Computed values

Calculations on a defect pair of a Zn substitutional on Ga and a Fe substitutional on Ga (Zn<sub>Ga</sub>–Fe<sub>Ga</sub>) in α-GaN (charge 0, spin 2, about C1 symmetry, nucleus: N with 1 Fe at 1.95 Å and 3 Ga at 1.95 to 1.97 Å, 1.95 Å from the atom with the most spin) with HSE06 yield an isotropic ¹⁴N hyperfine coupling a of 7.05 MHz, an axial ¹⁴N hyperfine coupling b (A∥ = a + 2b) of 1.47 MHz, a quadrupole coupling eQVzz/h of ¹⁴N of -0.76 MHz, a field-gradient asymmetry η of 0.50, a net spin on the atom (in its Voronoi cell) of 0.162 electrons and a net s spin on the atom (in its PAW sphere) of 0.011 electrons.